compound	system	functional	remark	result
amorphous Sc2O3	Ge on Sc's site, mean over sites	r2SCAN	the same calculation in HSE06 failed its lab check; a learned potential made the glass	trap level E_t − E_v (+1/0) 3.45 eV; trap level E_t − E_v (0/−1) 2.17 eV; trap level E_t − E_v (+1/−1) 2.81 eV
amorphous La2O3	interstitial Ag, mean over sites	r2SCAN	the same calculation in HSE06 failed its lab check; a learned potential made the glass	trap level E_t − E_v (+3/+2) 0.58 eV; trap level E_t − E_v (+2/+1) 0.29 eV; trap level E_t − E_v (+1/0) 2.50 eV; trap level E_t − E_v (0/−1) 2.05 eV; trap level E_t − E_v (+3/+1) 0.43 eV; trap level E_t − E_v (+1/−1) 2.28 eV
a-In2O3	ruthenium on the indium site, averaged over sites	r2SCAN	the same calculation in HSE06 failed its lab check; a learned potential made the glass; only 3 of 6 sites gave a value	trap level E_t − E_v (0/−1) 2.40 eV
amorphous Si4O5N2	Ta on Si's site, mean over sites	r2SCAN	the same calculation in HSE06 failed its lab check in oxides; a learned potential made the glass	trap level E_t − E_v (+1/0) 2.43 eV; trap level E_t − E_v (0/−1) 3.15 eV
amorphous Si2N2O	S on N's site, mean over sites	HSE06	this method failed its lab check in oxides; a learned potential made the glass	trap level E_t − E_v (+1/0) 3.07 eV; trap depth E_c − E_t (+1/0) 1.61 eV; trap level E_t − E_v (0/−1) 2.37 eV; trap depth E_c − E_t (0/−1) 2.32 eV; trap level E_t − E_v (+1/−1) 2.72 eV; trap depth E_c − E_t (+1/−1) 1.97 eV
a-TeO2	electrons trapped by the film itself, averaged over sites	HSE06	this method failed its lab check; a learned potential made the glass	trap level E_t − E_v (0/−1) 3.03 eV; trap depth E_c − E_t (0/−1) 0.89 eV; trap level E_t − E_v (−1/−2) 2.02 eV; trap depth E_c − E_t (−1/−2) 1.90 eV; trap level E_t − E_v (0/−2) 2.52 eV; trap depth E_c − E_t (0/−2) 1.40 eV
a-HfO2	ytterbium on the hafnium site, averaged over sites	r2SCAN	the same calculation in HSE06 failed its lab check; a learned potential made the glass	trap level E_t − E_v (0/−1) 0.31 eV; trap level E_t − E_v (−1/−2) 3.41 eV
a-Hf2Si2N2O5	fluorine on the nitrogen site, averaged over sites	r2SCAN	the same calculation in HSE06 failed its lab check in oxides; a learned potential made the glass	trap level E_t − E_v (+2/+1) 2.29 eV; trap level E_t − E_v (+1/0) 1.86 eV; trap level E_t − E_v (0/−1) 3.30 eV; trap level E_t − E_v (+2/0) 2.08 eV; trap level E_t − E_v (+1/−1) 2.58 eV